Computed values

PBE gives Cs3NbAl2C3 (space group P-62m) an E_form of 0.51 eV atom⁻¹.

PBEsol gives Si on a lattice site (Si_Ge) (site 1 of 2) in R8 Ge (1 in every 32 substituted) a length of lattice vector a of 9.838 angstrom, a unit cell dimension c of 5.861 angstrom, a mean dopant-site bond length (CN = 4) of 2.442 angstrom and a per-atom volume change ΔV/V0 of -0.502 %.

HSE06 gives an ultrathin sheet of ordered InTe0.5Se0.5 a calculated band gap of 1.94 eV.

PET-OMat-S (machine-learned potential) gives monoclinic ordered GeS0.5Se0.25Te0.25 (space group Cm) (remark: doubtful: it relaxed to a cell whose proportions differ from the given one's by over 8%) a compression modulus of 29 GPa.

PBE predicts that monoclinic NaAgCl2 (space group P2/m) has a length of lattice vector a of 6.838 angstrom, a cell parameter along the b axis of 4.018 angstrom and a unit cell dimension c of 9.813 angstrom.

PBE gives tetragonal Na2ClF(110) (space group P4/mmm) (8.0 Å thick layer) a surface energy γ of 0.05 J/m2.

PBEsol predicts that a (010)-oriented film of WRuO4 (~14 Å thick ({110} of the parent tetragonal lattice), outermost O replaced by Se) has an average distance from each atom to its closest neighbor of 1.998 angstrom, a thickness between the outermost atoms of 14.65 angstrom and a substituent–host NN distance in the slab of 2.595 angstrom.

PBEsol gives a (100)-oriented film of NiSb2 (about 10 Å thick, with lead in place of the outermost antimony) a calculated band gap of 0.00 eV.

rev-vdW-DF2 predicts that monoclinic ordered NbAs1.5P0.5(010) (space group Cm) (6.7 Å thick layer) (remark: doubtful) has a vacuum work function of 4.71 eV.

LDA gives orthorhombic Ag2SnTe3(100) (space group Imm2) (9.1 Å thick layer) a calculated band gap of 0.00 eV. As measured, bulk Ag2SnTe3 (phase not stated) has a band gap of 0.08 eV (thermal gap, transport).

PBEsol gives the (11-20) surface of delafossite CuInO2 (space group R-3m) (6.6 Å film) an electron affinity (EA) of 4.41 eV.

PBEsol+D3(BJ) gives a neutral Ge vacancy in Si2CGe (space group P3m1) (36-atom cell) an average DOS within approximately ±0.4 eV of the Fermi level of 0.157 states/eV per atom.